MoSi2 (space group I4/mmm), cleavage through a sheet of Re on Mo sites in the (001) plane, C11b structure, 2.44 Re per nm² or 1 per 4 primitive cells of the plane, neutral cell, cut between atomic planes 1.33 Å apart, with Si outermost on both sides / PBEsol on rescaled r2SCAN geometries (remark: not checked against measurements) / segregation energy per Re atom from the bulk to the relaxed fracture surface (negative for an embrittler) -0.17 eV / relative change in relaxed work of separation with respect to the pure crystal -1.3 % / energy per unit cross-sectional area to cleave into two relaxed surfaces 5.21 J m⁻²